DFT (r2SCAN) gives tetragonal CdCu4Zr3 (P4/mmm) a density of 7.90 g/cc, a cohesive energy of 4.31 eV per atom and a density of states at the Fermi energy of 0.625 per eV per atom.
r²SCAN+U predicts that monoclinic VLiO3 (C2) has a density of 2.62 g/cc and an energy above the convex hull of competing phases of 41 meV/atom. Experiment gives VLiO3 (monoclinic, C2/c) a density of 3.0005 g/cm³.